GGA-PBEsol gives the (10-10) surface of FeAl6Ge2 [P-62m] (11.7 Å film) (remark: doubtful) an E_vac − EF of 3.90 eV.

r²SCAN gives a (001) slab of ScTiNi [No. 62] (14.7-Å-thick slab) an E_vac − EF of 2.93 eV.

HSE predicts that a (010) slab of Ca6Pt5Ag [No. 65] (7.3-Å-thick slab) (remark: doubtful) has an E_vac − EF of 2.99 eV.

MS-PBEl predicts that a (11-20) slab of SrPdP [No. 187] (6.1-Å-thick slab) has an E_vac − EF of 3.07 eV.

optB88-vdW predicts that a (010) slab of IrRhAl4 [No. 12] (3.6-Å-thick slab) has an E_vac − EF of 4.06 eV.

rev-vdW-DF2 gives a (110) slab of LaPt3Al2 [No. 63] (19.0-Å-thick slab) an E_vac − EF of 3.86 eV.

vdW-DF3-opt1 gives a (001)-oriented film of La2Au4Ag3 (around 7 Å in thickness, indices relative to the ordered structure's axes, outermost Au exchanged for Pt) an E_vac − EF of 4.18 eV.

HSE predicts that a (010) slab of Ca6Zn5Ga [No. 65] (22.9-Å-thick slab) has an E_vac − EF of 3.07 eV.

GGA-PBEsol predicts that a (001) slab of trirutile Cr2TeO6 (4.6-Å-thick slab) (remark: doubtful) has an E_vac − EF of 5.08 eV.

r2SCAN+D4 gives a (100) slab of ordered Sb2Se0.5Te2.5 [No. 44] (8.7-Å-thick slab) an E_vac − EF of 4.20 eV.

HSE predicts that a (010) slab of Nb3As2P [No. 44] (15.2-Å-thick slab) has an E_vac − EF of 4.75 eV.

GAM predicts that a (010)-oriented film of Ba2PtAuAl4 (around 8 Å in thickness, indices relative to the ordered structure's axes, outermost Al exchanged for Sn) has an E_vac − EF of 3.59 eV.

HSEsol gives a (001) slab of BaYBi [No. 139] (9.1-Å-thick slab) an E_vac − EF of 1.92 eV.

GGA-PBEsol gives a (110) slab of RuWO5 [No. 51] (4.0-Å-thick slab) an E_vac − EF of 5.34 eV.

r²SCAN predicts that the (100) surface of Mg2ScCu [I4/mmm] (11.1 Å film) has an E_vac − EF of 3.52 eV.

BLYP predicts that a (110) slab of Ti3IrO [No. 63] (11.4-Å-thick slab) (remark: doubtful: the cells may differ in a second way, such as a distortion that only some of them made, so their differences needn't come from the stated change) has an E_vac − EF of 2.45 eV.